Compound; Symmetry; System; Functional; Density of states within about 0.2 eV of the Fermi level [states/eV per atom]; Drude plasma energy (mean over directions) [eV]; Drude plasma energy (in the basal plane) [eV]; Drude plasma energy (along c) [eV]; Resistivity times mean free path, ρλ (mean over directions) [10⁻¹⁶ Ω m²]; Resistivity times mean free path, ρλ (in the basal plane) [10⁻¹⁶ Ω m²]
TaNi2As2; #164; constrained to the HfNi2As2 lattice; DFT-PBEsol; 0.518; 4.295; 4.240; 4.403; 12.71; 13.78